r2SCAN+SOC predicts that the (10-10) surface of hexagonal Sc3PtGa5 (space group P-62m, #189) (22.9 Å thick film) (remark: doubtful: it includes the strain energy of another functional's geometry) has a specific surface energy of 1.57 J m⁻².
HISS predicts that Sb substituting for Se (5-fold site) in In4Se3S2 (space group C2/m) (16.7% Sb) has a DOS near EF (about ±0.4 eV) of 0.185 states/eV per atom.
BLYP gives a Pt_Ni center (14-fold site) in hexagonal dinickel germanide (space group P63/mmc, #194) (1 in every 24 substituted) (remark: doubtful: it includes the strain energy of another functional's geometry) an energy of substitution of 0.04 eV.
HSE06 predicts that trigonal K3ScTa2O9 (space group P-3m1, #164) has a DOS near EF (about ±0.4 eV) of 0.444 states/eV per atom.
LDA gives the (110) surface of La3GaO (space group C2/m) (12.4 Å film) (remark: doubtful: it includes the strain energy of another functional's geometry) a specific surface energy of 0.96 J m⁻².
HSE06 predicts that the (11-20) surface of hexagonal SrMgGa4 (space group P-6m2, #187) (11.0 Å thick film) has a DOS near EF (about ±0.2 eV) of 0.382 states/eV per atom.
r2SCAN predicts that the (100) surface of tetragonal La2Pd4P3 (space group I-4m2, #119) (6.2 Å thick film) has a DOS near EF (about ±0.2 eV) of 0.432 states/eV per atom.
r2SCAN+D3(BJ)-ATM gives a V_In⁰ center (site 2 of 2) in monoclinic In3Ga2P5 (space group C2, #5) (pure-element reservoirs, 30-atom supercell) a ΔEf of 4.75 eV.
r2SCAN predicts that a F_O center (site 2 of 4) in triclinic copper selenate (space group P-1, #2) (1 in every 24 substituted) has a largest single-site spin moment (m_max) of 0.700 μ_B.
HSE06+D3(BJ) gives a v_S⁰ center (next to 2 Hf and 1 V) in monoclinic HfVS2Se2 (space group Cm, #8) (36-atom host supercell) a total spin moment ms of the cell of 8.1 μ_B and a largest single-site spin moment (m_max) of 1.700 μ_B.
HISS gives the (110) surface of Zr2NbPd (space group P4/mmm) (4.7 Å film) (remark: doubtful) a DOS near EF (about ±0.2 eV) of 0.864 states/eV per atom.
LDA predicts that a neutral O interstitial in NiV2O6 (space group C2/c) (36-atom cell) has a total spin moment ms of the cell of 8 μ_B and a largest single-site spin moment (m_max) of 1.517 μ_B.
MS0 predicts that a sheet of GaCl (space group C2/m) (4 layers) has a valence band maximum below the vacuum level of 4.86 eV.
r2SCAN predicts that the (110) surface of Y3ScAl4 (space group P4/mmm) (4.9 Å film) has a DOS near EF (about ±0.2 eV) of 0.677 states/eV per atom.
r2SCAN+rVV10 predicts that a neutral Co-on-Ru antisite (next to 4 Al, 1 Co, 4 Nb and 5 Ru) in NbRuCoAl (space group P4mm) (48-atom cell) (remark: not the ground state) has a DOS near EF (about ±0.4 eV) of 0.475 states/eV per atom, a spin polarisation in the vicinity of the Fermi level of 38.06 %, a total spin moment ms of the cell of 15.14 μ_B and a largest single-site spin moment (m_max) of 1.712 μ_B.
r2SCAN+SOC predicts that tetragonal TiNbMoAl (space group P4mm, #99) has a DOS near EF (about ±0.4 eV) of 0.529 states/eV per atom.
PBEsol gives hexagonal Mg2IrAl3 (space group P63/mmc, #194) (remark: without LO-TO splitting) an ω_max(Γ) of 493 cm^-1.
r2SCAN+SOC predicts that a V_Sr⁰ center in trigonal BaSrPt (space group P3m1, #156) (27-atom host supercell) has a DOS near EF (about ±0.4 eV) of 0.503 states/eV per atom.
SCAN+rVV10 gives the (10-11) surface of Fe2Sb3 (space group R-3c) (10.4 Å film) (remark: doubtful: it includes the strain energy of another functional's geometry) a specific surface energy of 1.18 J m⁻².
PBEsol predicts that a Pb_In center (site 2 of 3) in orthorhombic Ba2Pd3AgIn4 (space group C222, #21) (1 in every 12 substituted) has an energy of substitution of 0.19 eV.
PBEsol gives monoclinic Mg3La3Cu3As2P4 (space group Cm, #8) a directionally averaged hole effective mass (harmonic mean) of 0.354 m_e and a mixing energy relative to MgLaCuP2 and MgLaCuAs2 in the P3m1 structure of 1.787 meV per atom.
r2SCAN gives a Pd_Pt center (next to 8 Pt, 2 Sb and 2 Zn) in tetragonal Pt6ZnSb (space group P4/mmm, #123) (1 in every 24 substituted) a DOS near EF (about ±0.4 eV) of 0.487 states/eV per atom.
PBEsol+DMFT predicts that the (0001) surface of hexagonal cobalt (space group P6/mmm, #191) (11.2 Å thick film) has a maximum dynamically screened moment of a d shell in the paramagnetic state of 1.110 μ_B, a maximum instantaneous local moment of a d shell of 1.699 μ_B and a quasiparticle mass renormalization of 2.501.
PET-MAD-S 1.6 (machine-learned potential) predicts that a V_Pb⁰ center in cubic La3PbC (space group Pm-3m, #221) (pure-element reservoirs, 40-atom supercell) has a ΔEf of 3.54 eV.